DFT results

HfO2(001) (monoclinic, hydroxylated, bridging OH at 7.6 nm⁻²), Hf atom (in Cl2Hf; bonded to 2 Cl, and to 3 O of the surface) of the adsorbed product of the step O-H* + O-HfCl3* → (O)2HfCl2* + HCl (earlier: HfCl4 binds at O-H and loses Cl as HCl), coverage 0.95 per nm² / PBEsol ΔSCF on r²SCAN+rVV10 geometries (remark: its lab check passed, but had no case like this; its calibration, in a metal, may not carry over; the product may have lower forms; less sure for a transition metal in a compound) / core-level Hf 4f7/2 binding energy (from the vacuum level of the adsorbate-free surface, calibrated to one measured line): 21.26 eV